Calculated properties

Q: What does r2SCAN give for scandium cobalt silicide (Sc₂Co₃Si₅) [#15]?
A: The D_calc is 4.99 g/cm^3, the E_hull (compound itself excluded from the hull) is -3 meV per atom, the cohesion energy is 5.24 eV/atom and the density of states at the Fermi energy is 0.28 per eV per atom.

Task: estimate the r²SCAN+rVV10 result for Pb2EuI6 [P-31m].
Answer: D_calc 5.73 g/cm^3, E_hull (compound itself excluded from the hull) 2 meV per atom and cohesion energy 3.03 eV/atom

Task: estimate the r²SCAN+rVV10 result for hexagonal ZnTe [#186].
Answer: D_calc 5.68 g/cm^3, E_hull (compound itself excluded from the hull) 6 meV per atom and cohesion energy 2.60 eV/atom
In the lab, ZnTe (F-43m) shows a density of 5.7 g/cm³ (300 K) and a cohesive energy of 2.28 eV per atom (printed per chemical bond, four bonds per atom pair).

Q: What does r2SCAN give for zinc-blende BeTe?
A: The D_calc is 5.01 g/cm^3, the E_hull (compound itself excluded from the hull) is -465 meV per atom and the cohesion energy is 3.50 eV/atom.
Experimentally, it has a density of 5.09 g/cm³ and a cohesive energy of 661 kJ/mol (heats of formation).

Task: estimate the r2SCAN result for YIn7 [Fm-3m].
Answer: D_calc 7.21 g/cm^3, cohesion energy 2.84 eV/atom and density of states at the Fermi energy 0.45 per eV per atom

Task: estimate the r²SCAN+U result for zirconium vanadium oxide (Zr₁₅VO₃₂) [#1].
Answer: D_calc 5.69 g/cm^3 and E_hull (compound itself excluded from the hull) 17 meV per atom

Task: estimate the r2SCAN result for nickel gallium selenide (NiGa₂Se₄) [#164].
Answer: D_calc 5.24 g/cm^3, E_hull (compound itself excluded from the hull) -17 meV per atom and cohesion energy 3.54 eV/atom

Q: What does r2SCAN give for lithium lanthanum telluride (LiLaTe₂) [#166]?
A: The D_calc is 5.18 g/cm^3, the E_hull (compound itself excluded from the hull) is 23 meV per atom and the cohesion energy is 4.12 eV/atom.

Q: What does r2SCAN give for the Y-Mg-Ga compound YMg₃Ga₂ [#191]?
A: The D_calc is 3.84 g/cm^3, the E_hull (compound itself excluded from the hull) is 163 meV per atom, the cohesion energy is 2.71 eV/atom and the density of states at the Fermi energy is 0.55 per eV per atom.

Task: estimate the r2SCAN result for calcium palladium arsenide (Ca₂Pd₄As₃) [#119].
Answer: D_calc 6.83 g/cm^3, E_hull (compound itself excluded from the hull) 9 meV per atom, cohesion energy 4.10 eV/atom and density of states at the Fermi energy 0.37 per eV per atom

Q: What does r2SCAN give for Hf₂PSe₂ [#166]?
A: The D_calc is 8.03 g/cm^3, the E_hull (compound itself excluded from the hull) is 16 meV per atom, the cohesion energy is 5.76 eV/atom and the density of states at the Fermi energy is 0.25 per eV per atom.

Q: What does r2SCAN give for zirconium rhodium oxide (Zr₃RhO) [#62] (no spin)?
A: The D_calc is 7.77 g/cm^3, the cohesion energy is 6.62 eV/atom and the density of states at the Fermi energy is 0.425 per eV per atom.

Q: What does r2SCAN give for EuCuTeF [#129]?
A: The D_calc is 7.43 g/cm^3 and the cohesion energy is 4.36 eV/atom.

Q: What does r2SCAN give for ZnMnSi₂O₆ [#15]?
A: The D_calc is 3.93 g/cm^3, the E_hull (compound itself excluded from the hull) is 12 meV per atom and the cohesion energy is 5.64 eV/atom.

Task: estimate the r²SCAN+U result for Li₂Mn₃(BO₃)₃ [#2].
Answer: D_calc 3.32 g/cm^3 and E_hull (compound itself excluded from the hull) 48 meV per atom

Task: estimate the r²SCAN+U result for Fe₂O₂(TeO₃) [#14].
Answer: D_calc 5.25 g/cm^3 and E_hull (compound itself excluded from the hull) 1 meV per atom

Q: What does r2SCAN give for SrPo [#225]?
A: The D_calc is 6.11 g/cm^3, the E_hull (compound itself excluded from the hull) is -370 meV per atom and the cohesion energy is 3.76 eV/atom.
In the lab, it shows a density of 6.3 g/cm³ (halite type).

Task: estimate the r2SCAN result for BaCuTeF [#129].
Answer: D_calc 6.27 g/cm^3, E_hull (compound itself excluded from the hull) -10 meV per atom and cohesion energy 4.41 eV/atom

Task: estimate the r²SCAN+rVV10 result for CrTeBr [#59].
Answer: D_calc 5.44 g/cm^3, E_hull (compound itself excluded from the hull) 27 meV per atom, cohesion energy 3.29 eV/atom and density of states at the Fermi energy 0.17 per eV per atom

Task: estimate the r2SCAN result for calcium iridium silicide (Ca₃IrSi₃) [#8] (no spin).
Answer: D_calc 4.13 g/cm^3, cohesion energy 4.58 eV/atom and density of states at the Fermi energy 0.467 per eV per atom

Task: estimate the r2SCAN result for the Sr-Rh-Pd compound Sr₄RhPd [#15].
Answer: D_calc 4.67 g/cm^3, E_hull (compound itself excluded from the hull) 13 meV per atom, cohesion energy 3.11 eV/atom and density of states at the Fermi energy 0.43 per eV per atom

Task: estimate the r²SCAN+rVV10 result for MgTe [F-43m].
Answer: D_calc 3.78 g/cm^3, E_hull (compound itself excluded from the hull) -492 meV per atom and cohesion energy 3.19 eV/atom
When MgTe (phase not stated) is measured, the cohesive energy is 571 kJ/mol, or 2.96 eV per atom (heats of formation). When MgTe (wurtzite, P63mc) is measured, the density is 3.85 g/cm³.

Task: estimate the r2SCAN result for the Nb-Mo compound Nb₇Mo₅ [#65].
Answer: D_calc 9.26 g/cm^3, E_hull (compound itself excluded from the hull) 39 meV per atom, cohesion energy 6.18 eV/atom and density of states at the Fermi energy 0.70 per eV per atom

Task: estimate the r²SCAN+rVV10 result for scandium niobium oxide (Sc₁₁Nb₃O₂₄) [#1].
Answer: D_calc 4.49 g/cm^3, E_hull (compound itself excluded from the hull) 4 meV per atom and cohesion energy 7.23 eV/atom